First-principles data

We ran LC-ωPBE on a •C≡Si_3 centre near the polar-face 4H-SiC/SiO2 interface (0.8 Å into the 4H-SiC from interface 2, the C face, (000-1), of 4H-SiC against SiO2, total charge 0, reaction: C• + NH3 → C-NH2 + H) (remark: one path at one site in one model; not checked against measurements) and found that its Ea (forward) is 2.03 eV, its reverse activation energy is 1.09 eV and its energy change of the reaction (products minus reactants) is 0.94 eV.
We ran HISS on a N3≡Ga• dangling bond near the Al2O3/Al0.25Ga0.75N(0001) interface (0.9 Å into the Al0.25Ga0.75N from interface 1, the Ga face, (0001), of Al0.25Ga0.75N against Al2O3, total charge 0, reaction: Ga-H + NH3 → Ga-NH2 + H2) (remark: one path at one site in one model; an end point may not be fully relaxed; the path dips below its start; not checked against measurements) and found that its Ea (forward) is 0.68 eV and its energy change of the reaction (products minus reactants) is -0.02 eV.
When a silicon dangling bond back-bonded to three oxygen atoms near the interface of SiO2 with Si0.5Ge0.5(001) coherently strained to Si (3.6 Å into the amorphous SiO2 from interface 2, total charge 0, reaction: Si-H + HCl → Si-Cl + H2) is calculated with HISS (remark: one path at one site in one model; not checked against measurements), the Ea (forward) is 1.85 eV.
We ran r2SCAN meta-GGA on a Si dangling bond (backed by three Si) near the interface of HfO2 on Si(001) (0.6 Å into the Si from interface 1, the upper (001) face of Si against HfO2, total charge 0, reaction: Si-H + H2O → Si-OH + H2) (remark: one path at one site in one model; not checked against measurements) and found that its Ea (forward) is 1.76 eV, its reverse activation energy is 1.59 eV and its energy change of the reaction (products minus reactants) is 0.16 eV.
We ran HSE06 hybrid DFT on a-Al2O3/a-SiO2 interface with a nearby oxygen vacancy (2.1 Å into the amorphous Al2O3 from interface 1, total charge +2, reaction: H in the O vacancy + H on a nearby anion → the vacancy + H2) (remark: one path at one site in one model; an end point may not be fully relaxed; may include a change elsewhere in the stack; the path dips below its start; the reactants have a lower arrangement; not checked against measurements) and found that its Ea (forward) is 0.98 eV and its energy change of the reaction (products minus reactants) is -0.06 eV.
When a near-interface Si-O bond (regular, non-defective) in the SiO2/Si0.75Ge0.25(001) stack, Si0.75Ge0.25 strained to Si (0.8 Å into the amorphous SiO2 from interface 1, total charge 0, reaction: Si-O + NH3 → Si-NH2 + H-O) is calculated with HSE06 hybrid DFT (remark: one path at one site in one model; the bonds that change differ from those named; may include a change elsewhere in the stack; not checked against measurements), the Ea (forward) is 2.47 eV, the reverse activation energy is 0.41 eV and the energy change of the reaction (products minus reactants) is 2.06 eV.
We ran r2SCAN meta-GGA on the As_2O≡Ga• defect near the interface of Al2O3 on cation-ended In0.5Ga0.5As(001) (0.5 Å into the In0.5Ga0.5As from interface 1, the upper cation-terminated (001) face of In0.5Ga0.5As against Al2O3, total charge 0, reaction: among the atoms of Ga• + NH3, a step that breaks N-H and forms Ga-H and Al-O) (remark: one path at one site in one model; a more direct path may be much lower; not checked against measurements) and found that its Ea (forward) is 1.58 eV.
When a Si₂Ge≡Si• defect at a HfO2/SiO2 dielectric on Si0.75Ge0.25(001) pseudomorphic to Si (0.4 Å into the Si0.75Ge0.25 from interface 1, the upper (001) face of Si0.75Ge0.25 against SiO2, total charge 0, reaction: Si• + NH3 → Si-NH2 + H) is calculated with r2SCAN meta-GGA (remark: one path at one site in one model; the bonds that change differ from those named; the released atom ends up bonded, not free; not checked against measurements), the Ea (forward) is 1.42 eV.
We ran r²SCAN+rVV10 on a regular Si-O bond near the interface of HfO2/nitrided SiO2 on Si(001) (1.4 Å into the amorphous SiO2 from interface 2, the first interface of SiO2 with HfO2, total charge 0, reaction: Si-O + H2O → Si-OH + H-O) (remark: one path at one site in one model; the reactants have a lower arrangement; not checked against measurements) and found that its Ea (forward) is 1.04 eV and its energy change of the reaction (products minus reactants) is 0.63 eV.
When a threefold-coordinated Si atom with one dangling bond and three O neighbours, near the interface between SiO2 and Si(001) (3.1 Å into the amorphous SiO2 from interface 1, total charge 0, reaction: Si• + HCl → Si-Cl + H) is calculated with r2SCAN meta-GGA (remark: one path at one site in one model; not checked against measurements), the Ea (forward) is 0.45 eV, the reverse activation energy is 0.75 eV and the energy change of the reaction (products minus reactants) is -0.30 eV.
When an As dangling bond with two Ga and one Al back bonds near the interface between Al2O3 and As-terminated GaAs(001) (1.0 Å into the GaAs from interface 2, the lower As-terminated (001) face of GaAs against Al2O3, total charge 0, reaction: As-H → bare As + H on a nearby anion) is calculated with r2SCAN meta-GGA (remark: one path at one site in one model; not checked against measurements), the Ea (forward) is 1.82 eV, the reverse activation energy is 0.47 eV and the energy change of the reaction (products minus reactants) is 1.35 eV.
When an N vacancy near the Si3N4/polar-Al0.25Ga0.75N interfaces (5.3 Å into the amorphous Si3N4 from interface 2, the N face, (000-1), of Al0.25Ga0.75N against Si3N4, total charge +2, reaction: H in the N vacancy → the vacancy + H on a nearby anion) is calculated with r2SCAN meta-GGA (remark: one path at one site in one model; a route with other bond changes is lower; not checked against measurements), the Ea (forward) is 1.83 eV.